DFT results

We ran DFT-HSE06 on an O vacancy near the interface of amorphous Y2O3 on amorphous SiO2 (5.6 Å into the amorphous SiO2 from interface 1, at a site bonded to 2 Si) (remark: one site in one model; shallow levels aren't counted; includes a wider rearrangement of the stack) and found that its stable charge state at the a-Y₂O₃ VBM is 2 e and its q(E_F = E_CBM), a-Y₂O₃ is 0.00 e.